Computed values

With DFT-HSE06, we obtain for the (110) surface of Zr2NbAu [P4/mmm] (9.7 Å film) a DOS within ~0.2 eV of EF of 0.874 states/eV per atom.